Simulation summary

| formula | symmetry | case | method | remark | result |
|---|---|---|---|---|---|
| CrIn2Se4 | Imma, no. 74 | - | PET-OMat-S (machine-learned potential) | - | V/N 26.1 Å³ per atom |
| Zr3Ti3CoS2 | P-62m, no. 189 | - | HSE06 | - | V/N 16.0 Å³ per atom |
| AgCuHgSiSe4 | I-4, no. 82 | - | HSE06 | - | computed widest DOS gap near the Fermi level EF 0.924 eV; computed HOMO-LUMO energy gap ΔEHL 0.924 eV |
| MgTaIrZn | F-43m | - | PBEsol | without LO-TO splitting | highest phonon wavenumber at q = 0 (without LO–TO splitting) 309 cm^-1 |
| Ba2VS4 | P2_1/m, no. 11 | neutral v_{S} (site 2 of 3), pure-element reservoirs, 28-atom supercell | HSE06 | doubtful: it includes the strain energy of another functional's geometry | E_f 3.00 eV |
| HfZr3NbN5 | R3m, no. 160 | neutral B_{i}, 30-atom supercell | HSE06 | - | density of electronic states g(E) within roughly 0.4 eV on either side of the Fermi level 0.250 states/eV per atom |
| Ta2Nb5Co6 | R-3m, no. 166 | (10-11) surface, 12.6 Å slab | HSE06 | - | computed bandgap energy 0.00 eV |
| V4Co4Ni | I4/mmm | - | PBEsol | - | V/N 11.2 Å³ per atom |
| TaAl7 | Fm-3m | neutral Al-on-Ta antisite, 64-atom cell | PBEsol | - | density of electronic states g(E) within roughly 0.4 eV on either side of the Fermi level 0.558 states/eV per atom |
| TlHBr2 | I4/mcm, no. 140 | - | HISS | - | computed minimum vertical band gap 3.699 eV; hole eff. mass (directional harmonic avg.) 0.583 m_0 |
| Ca4Pt3 | R-3m, no. 166 | - | r2SCAN | - | V/N 23.8 Å³ per atom |
| W2C | P-31m | - | PBEsol | - | density of electronic states g(E) within roughly 0.2 eV on either side of the Fermi level 0.566 states/eV per atom |
| HfNbSn2S8 | P3m1 | Te substituting for S (site 7 of 8), 1 in 24 | optB88-vdW | doubtful: it includes the strain energy of another functional's geometry | ΔE_sub 1.13 eV |
| ordered Sc1.5Al0.5N | P6_3/mmc, no. 194 | C_{N}, sublattice concentration 1/16 | HISS | - | density of electronic states g(E) within roughly 0.4 eV on either side of the Fermi level 0.248 states/eV per atom |
| TlCl | Fm-3m, no. 225 | (001) surface, 15.8 Å slab | LAK | - | EA 2.74 eV |
| ZrTa2NbN4 | P4mm | - | PET-MAD-S 1.6 (machine-learned potential) | - | ΔEf -1.29 eV per atom |
| ordered Zr0.25Ti0.75Te2 | R-3m, no. 166 | nanosheet, 1 monolayer | rVV10 | - | cleavage energy Ecl 0.40 J/m2 |
| ordered Hg0.4Zn0.6Te | Cm, no. 8 | Au_{Hg} (site 1 of 2), sublattice concentration 1/6 | r2SCAN | - | cell parameter a 14.68 Å; b-axis lattice constant 4.408 Å; lattice parameter c 10.86 Å; average bond length at the dopant site (4 nearest neighbors) 2.718 Å; relative variation of the volume per atom -1.292 % |
| wurtzite MgS | P6_3mc, no. 186 | (11-20) surface, 10.1 Å slab | LDA | - | ionization potential (IP) 6.67 eV |
| MgCN2 | - | film, in (11-20) orientation,, ≈8-Å-thick layer | PBEsol | - | EA 1.83 eV |
| Hf2GeN | P6_3/mmc, no. 194 | O_{N}, sublattice concentration 1/8 | SevenNet-0 (machine-learned potential) | - | ΔE_sub -0.64 eV |
| Fe5Sn | P-3m1, no. 164 | neutral Sn_{Fe} (next to 12 Fe and 2 Sn), 36-atom supercell | r2SCAN | - | density of electronic states g(E) within roughly 0.4 eV on either side of the Fermi level 0.533 states/eV per atom; spin polarization near the Fermi level -37.00 %; total magnetic moment per cell 73.05 μB; largest atomic spin magnetic moment 2.722 μB |
| BaFeCoP2 | I-4m2 | - | PBEsol | - | cell parameter a 3.714 Å; lattice parameter c 12.38 Å; mass per unit volume 6.108 g/cc; ⟨dNN⟩ 2.399 Å; shortest interatomic distance d_min 2.180 Å |
| Sc3Ir2Cu | P4/mmm, no. 123 | neutral V_{Sc} (8-fold site), 24-atom supercell | HSE06 | - | density of electronic states g(E) within roughly 0.4 eV on either side of the Fermi level 0.419 states/eV per atom |